First-principles data

1. Ge3MoSiV (Cm, No. 8): rSCAN (remark: doubtful: it includes the strain energy of another functional's geometry) E_f -0.16 eV/atom
2. Al2Ge2O8Sr (P-3, No. 147): r²SCAN Hill shear modulus 38.97 GPa, Hill Young's modulus EH 102.6 GPa, elastic stiffness c11 164.1 GPa, elastic stiffness c12 79.65 GPa, elastic stiffness c13 53.80 GPa, elastic stiffness c33 141.1 GPa
3. L12 Ir3Nb: PBEsol DOS within ~0.4 eV of EF 0.424 states/eV per atom
4. In4Al3P7 (R3m), C substituting for P (site 4 of 7), 1 in 21: PBEsol computed largest energy gap near the Fermi level 0.834 eV, computed energy gap between occupied and unoccupied states 0.000 eV
5. CoGeMn (P63/mmc, No. 194), Ru-on-Co substitution, 1 of 12 replaced: HSE06 DOS within ~0.4 eV of EF 0.277 states/eV per atom, spin polarisation in the vicinity of the Fermi level 0.23 %, net spin magnetization integrated over the cell 53.52 μ_B, maximum atom-resolved spin moment 3.785 μ_B
6. (010) AlAsIn4Sb4 surface (Imm2, No. 44), 9.0 Å thick layer: PBEsol electron affinity 3.99 eV
7. (010) BiMnSe3 surface (P21/m, No. 11), 5.5 Å thick layer: HSE06 DOS within ~0.2 eV of EF 0.136 states/eV per atom, spin polarisation in the vicinity of the Fermi level 88.53 %, maximum atom-resolved spin moment 3.866 μ_B
8. Al4CuPtSr2 (Pm, No. 6): HSE06 DOS within ~0.4 eV of EF 0.368 states/eV per atom
9. (0001) Al2Nb2Ti3 surface (R-3m, No. 166), 6.7 Å thick layer: HSE06 DOS within ~0.2 eV of EF 0.772 states/eV per atom
10. Nb14RhW (Cmmm, No. 65), neutral Nb vacancy (site 4 of 6), 32 atoms per supercell: HSE06 DOS within ~0.4 eV of EF 0.938 states/eV per atom
11. In5Ga3Se5S3 (P3m1), Hg substituting for Ga (site 2 of 3), 16.7% Hg: PBEsol (remark: doubtful) net spin magnetization integrated over the cell 0.000 μ_B, maximum atom-resolved spin moment 0.000 μ_B
12. MnRhZr2, film with its surfaces parallel to the (110) planes, ca. 11 Å thick: PBEsol net magnetization 0.22 Bohr magnetons per atom
13. (11-20) CoCuPdSn surface (P3m1, No. 156), 7.8 Å thick layer: MACE-MPA-0 (machine-learned potential) specific surface energy 0.15 J/m^2
14. Co2Ni3Al2 (C2/m), (100) surface, 7.5 Å film: AM05 workfunction 4.06 eV
15. (100) C2HfTa surface (P4/nmm, No. 129), 6.4 Å thick layer: LDA DOS within ~0.2 eV of EF 0.448 states/eV per atom
16. B4Zr3 (Immm, No. 71): PBEsol DOS within ~0.2 eV of EF 0.470 states/eV per atom
17. Ir6Ta7 (R-3m, No. 166): PET-OMat-S (machine-learned potential) E_f -0.55 eV/atom
18. Sc8Si3Te4Se (R-3m), neutral Si interstitial, 32-atom cell, from the pure elements: SevenNet-l3i5 (machine-learned potential) E_f 1.28 eV
19. (010) C2NY6 surface (C2/m, No. 12), 3.5 Å thick layer: BEEF-vdW workfunction 2.90 eV
20. BaPtBiO6 (P312), neutral O interstitial, 27-atom cell, from the pure elements: SevenNet-l3i5 (machine-learned potential) E_f 0.83 eV
21. (001) SnTa surface (P213, No. 198), 10.8 Å thick layer: r²SCAN average nearest-neighbour interatomic distance 2.758 Å, distance between the top and bottom atomic planes of the slab 9.520 Å, minimum nearest-neighbour distance 2.686 Å
22. Nb (P63/mmc), Ta substituting for Nb (16-fold site), 1 in 36: optB88-vdW (remark: doubtful: it includes the strain energy of another functional's geometry) substitutional energy 0.09 eV
23. MnCoGa2 (I4/mmm), Cd substituting for Ga, 1 in 16: r²SCAN (remark: doubtful: it relaxed to a cell whose proportions differ from the given one's by over 8%) DOS within ~0.4 eV of EF 0.422 states/eV per atom, net spin magnetization integrated over the cell 0.002 μ_B, maximum atom-resolved spin moment 3.616 μ_B
24. Ca2Pd3Ga (R-3m): HSE06 B0 87 GPa
25. LaMgRu (P31m, No. 157), neutral interstitial H atom, 27-atom simulation cell, with respect to the elemental phases: BEEF-vdW (remark: doubtful: it includes the strain energy of another functional's geometry) E_f -0.25 eV
26. Ir5Sc4Ti (P4/mmm, No. 123): HSE06 (remark: doubtful) DOS within ~0.2 eV of EF 0.295 states/eV per atom
27. AgAl9CuPt (P4mm, No. 99), neutral antisite Pt on the Cu sublattice, 48 atoms per supercell: r²SCAN DOS within ~0.4 eV of EF 0.279 states/eV per atom
28. ZnO (R3m), neutral H interstitial, 32-atom cell: AM05 computed largest energy gap near the Fermi level 0.633 eV, computed energy gap between occupied and unoccupied states 0.000 eV [experiment: undoped ZnO (hexagonal): band gap = 3.2 eV (300 K, direct)]
29. Sb2SeTe2 (P2/m): rVV10 lowest zone-centre optic mode frequency (negative when imaginary) 23.54 1/cm
30. TaSn3S2Se6 (P3m1), neutral Se-on-Sn antisite (site 3 of 3), 48-atom cell: rVV10 DOS within ~0.4 eV of EF 0.264 states/eV per atom
31. AlAu5Mg (P4/mmm, No. 123), neutral antisite Au on the Mg sublattice, 28-atom simulation cell, with respect to the elemental phases: r²SCAN (remark: doubtful) E_f 1.72 eV
32. (100) IrNi4 surface (I4/m, No. 87), 8.4 Å thick layer: optPBE-vdW DOS within ~0.2 eV of EF 1.698 states/eV per atom, spin polarisation in the vicinity of the Fermi level -21.12 %, maximum atom-resolved spin moment 0.653 μ_B